DFT results

We ran DFT (PBEsol) on orthorhombic SrYF5 (Immm) and found that its conduction-band effective mass is 0.62 m0.